First-principles data

Q: What does r2SCAN+U give for Cs₂U₂O₅F₂ [C2/m]?
A: The b-axis hole effective mass is 14 m_0.

Task: estimate the r2SCAN+rVV10 result for CsKSnSeS₂ [C2/m].
Answer: b-axis hole effective mass 1.2 m_0, hole effective mass m_h* at 5° from the (001) normal 2.7 m_0 and valence-band hole effective mass at an angle of 5° to a 43 m_0

Q: What does r2SCAN+rVV10 give for CH₇ClCuN₂O₆ [Pnma]?
A: The b-axis hole effective mass is 3.8 m_0 and the hole effective mass along a is 19 m_0.

Task: estimate the r2SCAN+U+rVV10 result for MnS₂O₆F₂ [P3̄].
Answer: m_h* (ab plane) 5.0 m_0

Task: estimate the r2SCAN result for Na₃Au(S₂O₃)₂·2H₂O [P2₁/c].
Answer: hole effective mass along a 43 m_0

Q: What does r2SCAN+U give for TlMnF₆ [P1̄]?
A: The hole effective mass at 2° from [101̄] is 17 m_0 and the hole effective mass at 7° from [11̄1] is 35 m_0.

Q: What does r2SCAN+rVV10 give for CsKCa2As2 [P4mm]?
A: The m_h* (ab plane) is 2.1 m_0 and the hole effective mass along c is 0.51 m_0.

Task: estimate the r2SCAN result for NaYSiS₄ [P2₁/m].
Answer: b-axis hole effective mass 0.41 m_0, hole effective mass m_h* at 4° from the (001) normal 2.8 m_0 and valence-band hole effective mass at an angle of 4° to a 3.9 m_0

Task: estimate the r2SCAN+rVV10 result for Bi₂MnTe₄ [R3̄m].
Answer: m_h* (ab plane) 0.66 m_0 and hole effective mass along c 0.63 m_0

Q: What does r2SCAN+rVV10 give for Cs₃Pr₂HoSe₆ [C2/m]?
A: The hole effective mass along a is 0.60 m_0, the b-axis hole effective mass is 0.60 m_0 and the effective hole mass along the ab-plane normal is 3.7 m_0.

Q: What does r2SCAN+rVV10 give for C₇H₇Ag₂BrO₈S [P1̄]?
A: The hole effective mass at 10° from [101̄] is 4.9 m_0 and the hole effective mass at 16° from [101] is 10 m_0.

Q: What does r2SCAN give for Na5Y4Si4O16F [I-4]?
A: The m_h* (ab plane) is 19 m_0 and the hole effective mass along c is 5.0 m_0.

Task: estimate the r2SCAN result for TbErCu₂O₄ [P3̄m1].
Answer: m_h* (ab plane) 2.6 m_0 and hole effective mass along c 8.9 m_0

Q: What does r2SCAN give for orthorhombic perovskite TbRhO₃?
A: The b-axis hole effective mass is 1.6 m_0, the hole effective mass along a is 3.2 m_0 and the hole effective mass along c is 4.3 m_0.

Q: What does r2SCAN give for Ra4SrH10 [R-3m]?
A: The m_h* (ab plane) is 0.69 m_0 and the hole effective mass along c is 5.4 m_0.

Q: What does r2SCAN+U give for Mn₂Ga₄O₉ [C2/c]?
A: The b-axis hole effective mass is 4.3 m_0, the valence-band hole effective mass at an angle of 18° to a is 8.3 m_0 and the hole effective mass m_h* at 18° from the (001) normal is 28 m_0.

Q: What does r2SCAN+rVV10 give for C9H9Br3N2O3 [P-1]?
A: The m* of holes at 4° from the normal to (100) is 2.2 m_0, the effective mass of holes at 14° to the c-axis is 9.4 m_0 and the hole effective mass at 15° from the normal to the ac plane is 18 m_0.

Q: What does r2SCAN+rVV10 give for RbTl₂Br₃ [Immm]?
A: The b-axis hole effective mass is 0.41 m_0, the hole effective mass along a is 1.6 m_0 and the hole effective mass along c is 3.3 m_0.

Task: estimate the r2SCAN result for LiAcOTe [P4/nmm].
Answer: m_h* (ab plane) 0.48 m_0 and hole effective mass along c 2.1 m_0

Task: estimate the r2SCAN+U result for MnB₂O₄ [C2/c].
Answer: b-axis hole effective mass 2.3 m_0, hole effective mass at 2° from [101̄] 4.6 m_0 and hole effective mass m_h* at 23° from the (001) normal 8.2 m_0

Task: estimate the r2SCAN+rVV10 result for C₁₄H₁₆MnN₂O₆ [P2₁/c].
Answer: b-axis hole effective mass 15 m_0

Task: estimate the r2SCAN+rVV10 result for C₅H₄Cl₂Cu₃N₃ [P2₁/m].
Answer: effective mass of holes at 14° to the c-axis 6.2 m_0, b-axis hole effective mass 15 m_0 and m* of holes at 14° from the normal to (100) 49 m_0

Task: estimate the r2SCAN+U result for KLiVF₆ [C2].
Answer: hole effective mass along a 15 m_0

Q: What does r2SCAN+rVV10 give for C₁₄H₁₂N₄ [P1̄]?
A: The hole effective mass along a is 2.6 m_0.